Computed values

Compound  Symmetry  Functional  ⟨d⟩ from the N site to its 4 NNs [Å]
GaAl2PN2  Cm  DFT (PBEsol)  1.956